{"compound": "gaseous GeMe2(NH2)2", "system": "name: diaminodimethylgermane", "method": "ωB97M-V//ωB97X-D3(BJ)", "N 2p share of the orbital emptied by vertical ionization [%]": 98, "root-mean-square radius of the orbital emptied by vertical ionization [Å]": 1.9}